DFT results

LAK on r2SCAN geometries gives an O atom (bonded to 1 Ga and 2 Zn; 3.06 Å from the defect) at an O vacancy with one H 4.2 Å away (charge -1; as H on metal; the missing O was bonded to 4 Zn; the metals nearest to the vacant site are Zn at 1.5 Å, Zn at 1.7 Å, In at 2.1 Å, Zn at 2.7 Å and Zn at 3.3 Å) in amorphous In-Ga-Zn-O (In:Ga:Zn = 1:1:4) (remark: such values missed their lab check; a learned potential made the glass; it may ionize in a larger cell; metals trap two of the electrons, and in HSE06 such forms are almost never as stable as charge +1) a ¹⁷O quadrupole coupling C_Q (eQV_zz/h) of 4.72 MHz.
optB88-vdW//rev-vdW-DF2 gives the reaction Ru(PF3)5* → Ru(PF3)4* + PF3* on Ru(0001) precovered with 5.7 NH per nm² (1.59 nm² cell) (remark: the same calculation in rev-vdW-DF2 missed its lab check on clean surfaces' barriers; only an estimate, as no saddle converged; the clean surface's value is doubtful) a transition-state energy relative to that on the clean surface, both referenced to the gas phase of 0.41 eV.
r2SCAN ΔSCF on r2SCAN+rVV10 geometries predicts that a surface Hf atom (bonded to 6 O, and to F of the adsorbate; 1.0 Å below the adsorbate-free surface's top heavy atom) beside reacted ClF3 (split into ClF (on O) and 2 × F (on Hf)) on clean monoclinic HfO₂(001) slab (surface coverage 0.95 nm⁻²) (remark: its lab check passed, but had no case like this; the surface is metastable, as it has a lower form; other products may be lower; less sure for a transition metal in a compound) has a Hf 4f7/2 CLS relative to the substrate component of -0.03 eV, an initial-state contribution to the Hf 4f7/2 core-level shift relative to the substrate peak of -0.20 eV and a final-state (screening) contribution to the Hf 4f7/2 binding energy shift from the substrate line of 0.17 eV.
LAK on r2SCAN geometries predicts that a Zn atom (bonded to 4 O; 3.29 Å from the defect) at an O vacancy holding one H (charge -1; as H on metal; the missing O was bonded to 1 Ga and 2 Zn; nearest metals Ga at 1.5 Å, Zn at 1.5 Å, Zn at 1.9 Å, Zn at 3.1 Å and Zn at 3.2 Å) in non-crystalline Ga-Zn oxide of metal composition Ga:Zn = 1:5 (remark: such values missed their lab check; a learned potential made the glass; it may ionize in a larger cell; metals trap two of the electrons, and in HSE06 such forms are almost never as stable as charge +1) has a ⁶⁷Zn quadrupole coupling C_Q (eQV_zz/h) of -22.4 MHz.
PBEsol on HSE06 geometries predicts that the H–W complex (Hᵢ–W_Hf) in HfZrO₄ (HZO) (Pc, #7) (polar orthorhombic phase, Hf and Zr in alternate (001) planes, charge -2, spin 1/2, about C1 symmetry, nucleus: Zr with 7 O at 2.05 to 2.22 Å, 3.44 Å from the atom with the most spin) (remark: hardly checked against measurements for such a metal; the isotropic part is numerically unsure by about 3 MHz; the isotropic part lacks core polarization) has a ⁹¹Zr Fermi contact term A_iso of -12.0 MHz.
HSE06 (relaxed in HSE06) gives H_i in a-In-Mg-O (In:Mg = 5:1) (sample #6 (145 atoms), Fermi level at the CBM, relative to ½H₂) (remark: a learned potential made the glass; the activation energy is too high, to judge by measurements on In-Ga-Zn oxides) a formation plus migration energy for long-range diffusion, from the lowest-energy site, charge state +1 of -0.12 eV.
r2SCAN on r2SCAN+rVV10 geometries predicts that a Cl atom (bonded to Zr, and to Ge of the surface) of intact adsorbed ZrCl4 on clean Ge(100)-p(2×2) with buckled dimers (surface coverage 0.78 nm⁻²) has a Bader charge on Cl in the ground state of -0.61 e, a final-state partial charge on Cl from Bader analysis, including the charge of the core hole of 0.01 e and a ΔN_Bader of the adsorbate (core-hole state minus ground state, overestimates charge transfer) of 0.33.
DFT-PBEsol gives F randomly substituted for C in hexagonal WC (tungsten carbide) (P6̄m2, #187) (concentration 24% on the carbon sublattice, 11.8 per 100 sites overall) (remark: many defects may have changed form on relaxing) a root-mean-square displacement of atoms from their ideal lattice positions of 0.30 Å and a largest principal strain against the equal-volume perfect lattice in any cell, good to 2 points of 2.6 %.
HISS gives a complex of added Cl and an As dangling bond (back bonds to two Ga and one In) in the vicinity of the Al₂O₃–In₀.₅Ga₀.₅As(110) interface (depth 1.0 Å in In₀.₅Ga₀.₅As, interface 2 = lower (110) In₀.₅Ga₀.₅As face meeting Al₂O₃) (remark: one site in one model; the site was built around H, so may be tight; a lower structure may be missing; the passivant also bonds to other atoms; a nearby site is lower; a lower state of another sort isn't counted; not checked against measurements) a Cl binding energy at fixed charge state q = 0 (free-atom reference, positive = bound) of 1.40 eV, a Cl BE w.r.t. isolated atom (Fermi level at In₀.₅Ga₀.₅As VB maximum, positive = bound) of 1.40 eV, a chlorine binding energy referenced to the isolated atom (Fermi energy at the center of the In₀.₅Ga₀.₅As bandgap, positive if favorable) of 0.99 eV and an energy released on binding a free Cl atom with the Fermi level at the bottom of the In₀.₅Ga₀.₅As conduction band of 0.57 eV.
DFT (r2SCAN) gives a Ga atom (bonded to 4 O; 3.90 Å from the defect) at interstitial H (charge -1; as a hydroxyl; nearest metals Ga at 2.6 Å, Ga at 2.6 Å, In at 2.6 Å, Ga at 2.6 Å and In at 2.7 Å) in amorphous In-Ga-Zn-O (In:Ga:Zn = 3:2:1) (remark: such values missed their lab check; a learned potential made the glass; it may ionize in a larger cell; metals trap two of the electrons, and in HSE06 such forms are almost never as stable as charge +1) a ⁷¹Ga quadrupole coupling constant (C_Q) of -17.4 MHz and a quadrupolar asymmetry of 0.18.
RPBE predicts that bulk diffusion of tantalum in bcc molybdenum (remark: the same calculation in r2SCAN missed its lab check) has an E(substitutional Ta) − E(most stable Ta state there) of 0.00 eV and a relative stability of the Ta_Mo–V_Mo pair (energy above the most stable Ta state there) of 2.76 eV.
DFT (r2SCAN) gives Si (Fd-3m) with O on 0.781% of the Si sites (3.9×10²⁰ cm⁻³) (periodic array of neutral dopants, at the undoped r2SCAN lattice, site symmetry mm2, no spin-orbit coupling) (remark: not checked against measurements) a computed in-gap impurity band centroid above the valence band edge of 0.63 eV, a computed E_min − E_VBM for the impurity band in the gap of 0.51 eV, a computed top of the impurity band in the band gap, measured from the valence band maximum of 0.83 eV, a fractional occupation of the impurity band in the band gap of 0.0 %, a weight of the in-gap impurity states on the O site of 2 % and a proportion of the impurity-induced gap states on the oxygen atom's nearest neighbours of 43 %.
r2SCAN+rVV10 gives Hf₀.₅Zr₀.₅O₂ (polar orthorhombic, No. 29) doped with Mg and Ta on 3.12% and 6.25% of the cation sites respectively (no applied stress, one quasirandom Zr₁₅Hf₁₄Ta₂MgO₆₄ supercell, single-domain homogeneous reversal, Pbcm-mediated, O crossing from one side of the cation planes to the other) (remark: this method missed its lab check; real films switch at far lower fields) an intrinsic coercive field for forward switching, from the steepest slope of the energy path of 15.3 MV/cm and an ideal coercive field from the steepest point of the switching energy profile, backward of 15.4 MV/cm.
DD-RSH-CAM predicts that Na on Al's site in Al2SbAs (P-4m2) (an ordered alloy) (remark: this charge state isn't settled) has a minimum Na–As interatomic distance in charge state +1 of 2.65 Å and an off-center distance of the Na dopant, charge state +1 of 1.05 Å.
PBE0-D3(BJ) on r2SCAN+rVV10 geometries predicts that one Ne atom in amorphous Y2Si2O7 (at one cell's lowest site, centred 2.56 Å from the nearest atom of the undisturbed glass, closest contact Ne to O 2.60 Å) (remark: not checked against measurements; a learned potential made the glass) has a ΔE_sol (free gas → dissolved state, negative if exothermic) of 0.12 eV.
r2SCAN on HSE06 geometries predicts that the Zr–C complex (ZrAl–CN) in wurtzite aluminum nitride (charge +1, spin 1/2, about C3v symmetry, nucleus: N with 4 Al at 1.90 to 1.96 Å, 5.08 Å from the atom with the most spin) has a C_Q(¹⁴N) of 0.56 MHz and a spin density integrated over the atom's Voronoi cell of 0.012 electrons.
HSE06 on r2SCAN geometries gives an O atom (bonded to 1 In and 3 Zn; 2.59 Å from the defect) at interstitial H (charge -1; as H on metal; nearest metals Zn at 1.7 Å, Zn at 1.7 Å, Zn at 2.6 Å, In at 2.6 Å and In at 3.3 Å) in non-crystalline In-Zn oxide of metal composition In:Zn = 1:5 (remark: such values missed their lab check; a learned potential made the glass; usually not the lowest form at this charge) a ¹⁷O quadrupole coupling C_Q (eQV_zz/h) of -2.93 MHz.
optB88-vdW//rev-vdW-DF2 predicts that CHOH adsorbed on Rh(111) precovered with 1.9 (MeCp) per nm² (1.57 nm² cell) (remark: the same calculation in rev-vdW-DF2 missed its lab check on clean surfaces; the clean surface's cell may differ in width) has an adsorption energy relative to that on the clean surface (positive = destabilized) of -0.03 eV.
HSE06 ΔSCF on r2SCAN+rVV10 geometries gives a surface Al atom (bonded to 3 O, and to Cl of the adsorbate; 0.4 Å above the adsorbate-free surface's top heavy atom) beside reacted WOCl4 (split into Cl2OW (on Al and O) and 2 × Cl (on Al)) on clean α-Al₂O₃(0001) (surface coverage 0.73 nm⁻²) (remark: its lab check passed, but had no case like this; other products may be lower) an Al 2p3/2 CLS relative to the substrate component of 0.46 eV.
TASK on r2SCAN+rVV10 geometries gives I-doped 2H-MoTe₂ (P63/mmc, 6.25% of Te sites substituted, 1.6×10²¹ cm⁻³) (bulk van der Waals crystal, ordered neutral dopants, lattice fixed at undoped-host r2SCAN+rVV10 values, 3m site, without spin-orbit coupling) (remark: not checked against measurements; another form is close in energy, and other methods may prefer it; its carriers are neither clearly free nor bound) a computed in-gap impurity band centroid above the valence band edge of 0.85 eV, a computed E_min − E_VBM for the impurity band in the gap of 0.53 eV, a computed top of the impurity band in the band gap, measured from the valence band maximum of 1.35 eV, a fractional occupation of the impurity band in the band gap of 47 %, a weight of the in-gap impurity states on the I site of 3 % and a proportion of the impurity-induced gap states on the iodine atom's nearest neighbours of 66 %.
ωB97M-V//ωB97X-D3(BJ) gives gaseous ScCl2(SMe2) (name: dichloro(dimethyl sulfide)scandium) (remark: not checked against measurements) an adiabatic electron affinity (AEA) with the anion as a loose complex of fragments of 0.60 eV.
r2SCAN ΔSCF on HSE06 geometries gives an O atom (bonded to 1 Si at 1.60 Å and 1 Ga at 1.81 Å with an angle of 120°; 3.1 Å from the defect's centre; 0.9 Å into the amorphous SiO2 from the interface at the metal face (0001) of Al0.25Ga0.75N) at a Ga dangling bond (backed by three N) (charge 0; spin moment 1 μB; 0.5 Å into the Al0.25Ga0.75N from the interface at the metal face (0001) of Al0.25Ga0.75N) in a stack of Al₀.₂₅Ga₀.₇₅N/SiO₂ heterostructure formed on the polar surfaces of Al₀.₂₅Ga₀.₇₅N (remark: atoms' shifts narrowly missed their lab check; one small model of the interface; the mean of any spin-split line) an O 1s core-level shift relative to the same atom in the defect-free structure of -0.01 eV.
optB86b-vdW on r2SCAN geometries gives Sb diffusing by the vacancy mechanism in cubic PtAl₂ (platinum dialuminide) (Fm3̄m, #225) (Al-site substitutional–vacancy pair, vacancy also on the Al site) (remark: not checked against measurements; activation energies built on it missed their lab check) a migration barrier in all three dimensions of 1.20 eV and an E_saddle,max (solute hops) − E_min (solute–vacancy pair) of 1.20 eV.
r2SCAN+rVV10//rev-vdW-DF2 gives the NiCl₂ + Al → AlCl + NiCl reaction with all species adsorbed on Ni(111) (remark: the same calculation in rev-vdW-DF2 missed its lab check; the saddle is only one stage's, and another may be higher; a lower minimum lies just before the saddle; DFT didn't follow the whole path; the top lies below the separated reactants or products) an E_act vs. separately adsorbed reactants of -0.10 eV.